First-principles data

Compound & Space group & Theory & Result \\
\hline
Li$_6$SiSb & P4/mmm & DFT-PBEsol & ω$_{ln}$ 22.9 meV; product λ⟨ω²⟩ of EPC constant and mean square phonon frequency 321 meV² \\
CaRh6P4 & P-6m2 & DFT-PBEsol & ω$_{ln}$ 16.5 meV; London penetration depth λ$_L$ in the clean limit 85 nm; superconducting coherence length in the clean limit 117 nm; relative spread of the superconducting gap Δ$_k$ across the Fermi surface 39 %; product λ⟨ω²⟩ of EPC constant and mean square phonon frequency 292 meV² \\
CoCu$_2$Be$_2$ & I4/mmm & DFT-PBEsol & ω$_{ln}$ 28.9 meV; product λ⟨ω²⟩ of EPC constant and mean square phonon frequency 249 meV² \\
Ba2PdHg & Amm2 & DFT-PBEsol & ω$_{ln}$ 5.7 meV; London penetration depth λ$_L$ in the clean limit 74 nm; superconducting coherence length in the clean limit 1238 nm; product λ⟨ω²⟩ of EPC constant and mean square phonon frequency 24 meV² \\
CuBe & P213 & DFT-PBEsol & ω$_{ln}$ 22.3 meV; London penetration depth λ$_L$ in the clean limit 37 nm; superconducting coherence length in the clean limit 132 nm; relative spread of the superconducting gap Δ$_k$ across the Fermi surface 63 %; product λ⟨ω²⟩ of EPC constant and mean square phonon frequency 774 meV² \\
LuCuSn & P6$_3$mc & DFT-PBEsol & ω$_{ln}$ 13.6 meV; product λ⟨ω²⟩ of EPC constant and mean square phonon frequency 20 meV² \\
NaCl-type SnAs & - & DFT-PBEsol & ω$_{ln}$ 13.8 meV; London penetration depth λ$_L$ in the clean limit 27 nm; superconducting coherence length in the clean limit 1931 nm; product λ⟨ω²⟩ of EPC constant and mean square phonon frequency 104 meV² \\
Ti$_2$Os & I4/mmm & DFT-PBEsol & ω$_{ln}$ 24.2 meV; London penetration depth λ$_L$ in the clean limit 51 nm; superconducting coherence length in the clean limit 462 nm; product λ⟨ω²⟩ of EPC constant and mean square phonon frequency 309 meV² \\